Calculated properties

Task: estimate the PET-MAD-S 1.6+D3(BJ) (machine-learned potential) result for a sheet of ZrTeS4 (C2/m) (1 layer).
Answer: ΔE_f -0.9 eV per atom

Q: What does optPBE-vdW give for a neutral vacant As site (5-fold site) in La2Ir4InAs3 (No. 115) (30-atom supercell, elemental reference states) (remark: doubtful: it includes the strain energy of another functional's geometry)?
A: The E_f is 2.7 eV.

Task: estimate the WC result for the (100) MgNi5 surface (No. 65) (slab thickness = 10.7 Å).
Answer: magnetic moment per atom 0.4 Bohr magnetons per atom

Task: estimate the revTPSS result for LiBC (No. 194) (remark: doubtful: it includes the strain energy of another functional's geometry).
Answer: ΔE_f -0.4 eV per atom

Task: estimate the mBEEF result for a neutral vacant Ta site in TaAgS2 (No. 194) (cell size N_atoms = 32) (remark: doubtful: the moment doesn't fit the electron count, so bands are partly filled on this k-mesh).
Answer: total magnetization of the cell 0.752 Bohr magnetons and highest spin magnetic moment among all atomic sites 0.112 Bohr magnetons

Task: estimate the r2SCAN result for the (100) NbVC surface (No. 62) (slab thickness = 15.7 Å).
Answer: specific surface energy 3.3 J/m^2

Task: estimate the SevenNet-l3i5+D3(BJ) (machine-learned potential) result for Ba2Ag4Sn2SeS5Te2 (P1).
Answer: K_0 29 GPa

Q: What does r2SCAN give for the (11-20) surface of HfTaCN (R-3m) (6.3 Å film)?
A: The theoretical band gap is 0.0 eV.

Task: estimate the TASK result for Si replacing B in Mg3BN3 (No. 123) (sublattice concentration 1/8) (remark: doubtful).
Answer: total magnetization of the cell 0.333 Bohr magnetons and highest spin magnetic moment among all atomic sites 0.106 Bohr magnetons

Task: estimate the BEEF-vdW result for Pd replacing Y (15-fold site) in Mn5Si3-type Y5Si3 (sublattice concentration 1/20) (remark: doubtful: it includes the strain energy of another functional's geometry).
Answer: substitution energy 1.2 eV

Q: What does HSE06 give for Sn replacing Ge (site 1 of 2) in ScGeSbTe4 (No. 8) (25% Sn substitution) (remark: doubtful: the cells may differ in a second way, such as a distortion that only some of them made, so their differences needn't come from the stated change)?
A: The theoretical largest gap near E_F is 0.644 eV and the theoretical electronic gap between occupied and empty levels is 0.644 eV.

Task: estimate the rMS-RPBEl result for Sc replacing Zr (site 3 of 3) in Zr3SSe3Te2 (No. 156) (sublattice concentration 1/12) (remark: doubtful: it includes the strain energy of another functional's geometry).
Answer: substitution energy 0.0 eV

Task: estimate the PBEsol+U result for the (110) Heusler GdCu2In surface (slab thickness = 9.3 Å).
Answer: density of electronic states g(E) within roughly 0.2 eV on either side of the Fermi level 0.600 states/eV per atom, spin polarisation near the Fermi level 1.94 % and highest spin magnetic moment among all atomic sites 6.974 Bohr magnetons

Task: estimate the PET-OMAD-S (machine-learned potential) result for La4Te2SeS5 (No. 1).
Answer: transverse elastic wave velocity in the polycrystal 1.782 km/s and Debye temperature derived from elastic moduli 202.4 K

Q: What does PBEsol give for the (101) Co3Si surface (No. 140) (slab thickness = 8.0 Å)?
A: The theoretical band gap is 0.0 eV.
As measured, bulk Co3Si (phase not stated) has a band gap of 0 eV (metallic, no gap).

Task: estimate the HSE06 result for a slab model of the (001) surface of Pd3AuSn (film thickness ~9 Å, plane indexed on the ordered lattice).
Answer: WF 4.9 eV

Task: estimate the r2SCAN result for a neutral Ag interstitial in MgY2Ag (Fm-3m) (32-atom cell).
Answer: maximum host-atom displacement 1.114 angstrom

Q: What does optB86b-vdW give for Te replacing Se in a sheet of Th2S2SeH2 (sublattice concentration 1/4)?
A: The ionization potential is 7.2 eV.

Q: What does LDA give for an atomically thin sheet of Sn3S4Se2 (remark: doubtful)?
A: The electron affinity χ is 5.4 eV.

Task: estimate the r2SCAN result for the (110) surface of YScPt2 (Fm-3m) (7.1 Å film).
Answer: density of electronic states g(E) within roughly 0.2 eV on either side of the Fermi level 0.659 states/eV per atom

Task: estimate the TM result for YPd3Au4 (No. 71).
Answer: density of electronic states g(E) within roughly 0.2 eV on either side of the Fermi level 0.399 states/eV per atom

Q: What does TM give for Ba2Pt (No. 166) (remark: doubtful: it includes the strain energy of another functional's geometry)?
A: The ΔE_f is -0.5 eV per atom.

Q: What does HSE06 give for Mo replacing Zr (site 3 of 7) in Zr7TaC4N4 (No. 6) (sublattice concentration 1/21)?
A: The density of electronic states g(E) within roughly 0.4 eV on either side of the Fermi level is 0.231 states/eV per atom.

Task: estimate the HSE06 result for a neutral Se vacancy in MoCu3Se4 (P-43m) (32-atom cell) (remark: doubtful: the average over energy may be far from the value at the Fermi level itself, and can even change the other way).
Answer: density of electronic states g(E) within roughly 0.4 eV on either side of the Fermi level 0.416 states/eV per atom

Q: What does WC give for the (010) Cu2SnTe3 surface (No. 44) (slab thickness = 12.9 Å)?
A: The theoretical band gap is 0.0 eV.

Q: What does vdW-DF-C09 give for Sb substituting for Bi in BiInMn2O6 (R3) (1 in 4) (remark: doubtful: it includes the strain energy of another functional's geometry)?
A: The substitution energy is 2.8 eV.

Task: estimate the MACE-MPA-0 (machine-learned potential) result for a neutral Ni-on-Ga antisite in MgRuNiGa (F-43m) (32-atom cell, from the pure elements).
Answer: E_f 1.6 eV

Task: estimate the r²SCAN+D3(BJ)-ATM result for As replacing O (6-fold site) in T′-La2CuO4 (No. 139) (sublattice concentration 1/20).
Answer: density of electronic states g(E) within roughly 0.4 eV on either side of the Fermi level 0.152 states/eV per atom

Q: What does HSE06 give for BeGaAlSe4 (No. 82)?
A: The theoretical largest gap near E_F is 2.785 eV and the theoretical electronic gap between occupied and empty levels is 2.785 eV.

Q: What does HSE06 give for Al replacing Nb in Cr3Si-type Nb3Pt (sublattice concentration 1/24)?
A: The substitution energy is -0.7 eV.

Task: estimate the vdW-DF2 result for Ta replacing In in TlSe-type In0.5Ga0.5Te (sublattice concentration 1/8) (remark: doubtful: the moment doesn't fit the electron count, so bands are partly filled on this k-mesh).
Answer: total magnetization of the cell 0.509 Bohr magnetons and highest spin magnetic moment among all atomic sites 0.450 Bohr magnetons

Task: estimate the HSE12s result for the (100) surface of PdAu2Sn6 (C2/m) (10.1 Å film) (remark: doubtful: it includes the strain energy of another functional's geometry).
Answer: specific surface energy 0.6 J/m^2